Computed values

The (0001) surface of hexagonal tantalum manganese germanide (TaMnGe) (P-62m, hexagonal) (top layer Mn3Ge2, then Ta3Ge) was studied in r2SCAN, where its E_vac − EF equals 4.32 eV. Within r2SCAN, the (100) surface of tetragonal niobium cobalt silicide (Nb4Co4Si7) (I4/mmm, tetragonal) (top layer 2 Si, then Si) is found to have an E_vac − EF of 4.82 eV.